DFT results

[DFT-HSE06] Mg2CdO3 [Cmc2_1]: formation energy = -2.15 eV per atom
[DFT-r2SCAN] Ir3S8 [R-3]: formation energy = -0.44 eV per atom
[DFT-r2SCAN] Fe15RuPt40 [P1]: formation energy = -0.22 eV per atom
[DFT-r2SCAN] LaNi4In6 [I-42m]: formation energy = -0.35 eV per atom
[DFT-r2SCAN] Sr8Hg7BeS16 [P-1]: formation energy = -1.33 eV per atom
[DFT-r2SCAN] Li3Ba2MgSb4 [P-4m2]: formation energy = -0.98 eV per atom
[DFT-r2SCAN] Co8Ni [I4/mmm]: formation energy = 0.01 eV per atom
[r2SCAN+rVV10] Li3Zn2SbO6 [C2/m]: formation energy = -1.93 eV per atom
[DFT-r2SCAN] Sr2RhO4 [I41/acd]: formation energy = -2.22 eV per atom
[r2SCAN+rVV10] K4Bi2O5 [P-1]: formation energy = -1.55 eV per atom
[optB86b-vdW] NaInO [C2/m]: formation energy = -1.19 eV per atom
[DFT-r2SCAN] Ba2Zn6Si3 [P-62m]: formation energy = -0.29 eV per atom
[DFT-PBEsol] Zr6CoAs2 [P-62m]: formation energy = -0.80 eV per atom
[DFT-r2SCAN] HfTaB2 [Pmmn]: formation energy = -0.81 eV per atom
[r2SCANh] stannite Cu2CdSnS4: formation energy = -0.56 eV per atom
[DFT-r2SCAN] Cu2GaSe2S [Cc]: formation energy = -0.50 eV per atom
[DFT (LDA)] LaPd2Pt3 [P6/mmm]: formation energy = -0.70 eV per atom
[DFT-HSE06] Ba6ScCr(BO3)6 [R-3]: formation energy = -2.91 eV per atom
[DFT-r2SCAN] BaLaN4 [C2]: formation energy = -0.83 eV per atom
[DFT-PBEsol] Mo3N2 [R-3m]: formation energy = -0.50 eV per atom
[r2SCANh] Ga8Al7BiAs8P8 [P1]: formation energy = -0.49 eV per atom
[DFT-r2SCAN] PdCu3 [R-3m]: formation energy = -0.03 eV per atom
[DFT-r2SCAN] AgCuI2 [I-42d]: formation energy = -0.25 eV per atom
[DFT-r2SCAN] K2AuBi [Cmcm]: formation energy = -0.53 eV per atom